DFT results

| compound | symmetry | theory | calculated band gap [eV] |
|---|---|---|---|
| Ag₆TaNbS₈ | P-4m2 | BEEF-vdW | 1.72 |